C₁₆H₁₀CdCl₂N₁₀S₂ (P-1) by r2SCAN and r2SCAN+rVV10 → highest polar longitudinal frequency 3275 cm-1
Cu₂HgSiSe₂S₂ (Fmm2) by r²SCAN → static dielectric constant 15